First-principles data

G₀W₀@HSE06 with spin-orbit coupling predicts that NaGaSn intermetallic (P6_3mc) (start: HSE06) has a G0W0 class margin of 0.69 eV, an E_inv (G0W0, negative for inverted bands) of -0.69 eV and a lasting inversion energy E_inv at the G_0W_0 level of -0.69 eV. r2SCAN+rVV10 predicts that Ru2OBr2Cl4 (Cm) has a mass density of 4.33 g/cc, an E_compound − E_competing phases of 30 meV atom⁻¹ and a cohesive energy of the solid of 3.43 eV/atom. DFT-r2SCAN predicts that La3SrSbSe4 (Cmc2_1) has a formation enthalpy of -2.1 eV/atom. DFT-r2SCAN predicts that silver gallium sulfide (AgGaS2) (R-3m) has a magnetic moment per atom of 0.0 μB per atom. AFQMC on cohesion (with the RPA's size correction) predicts that barium strontium oxide (BaSr2O3) (P-3m1) has an auxiliary-field QMC cohesive energy E_coh of 5.14 eV/atom and a proportion of the cohesion energy arising from correlation effects of 38 %. DFT-r2SCAN gives SrZn2MoN4 (P213) a mass density of 5.41 g/cc, an E_compound − E_competing phases of 64 meV atom⁻¹ and a cohesive energy of the solid of 4.24 eV/atom. In the lab, BN (F-43m) shows a density of 3.487 g/cm³ (c-BN, 298 K). DFT-r2SCAN predicts that BN (F-43m) has a mass density of 3.50 g/cc. DFT-PBEsol gives TiMnGe (P-62m) a G-modulus of 104 GPa and a Young's modulus (Y) of 265 GPa. r2SCAN+DMFT at 600 K with a fixed double counting, paramagnetic gives Pd5CoLa3Sr3As6 (P31m) (double counting: fixed, bands: r2scan, kelvin: 600) a charge gap of the paramagnetic DMFT solution of 0.0 eV, a maximum persistent local magnetic moment along one axis in the paramagnetic state (DMFT) of 1.42 μB and a largest equal-time local moment along one axis in DMFT of 1.68 μB. DFT-r2SCAN gives scandium silver antimonide (Sc2Ag3Sb3) (R3c) a computed bandgap energy of 0.0 eV. G₀W₀@HSE06 with spin-orbit coupling predicts that bismuth mercury gallium sulfide (BiHg4GaS4) (F-43m) (start: HSE06) has a G0W0 class margin of 0.12 eV, an E_inv (G0W0, negative for inverted bands) of -0.12 eV and a lasting inversion energy E_inv at the G_0W_0 level of -0.12 eV. AFQMC on cohesion (with the RPA's size correction) gives AuMoGeP3 (R3m) an auxiliary-field QMC cohesive energy E_coh of 4.29 eV/atom and a proportion of the cohesion energy arising from correlation effects of 72 %.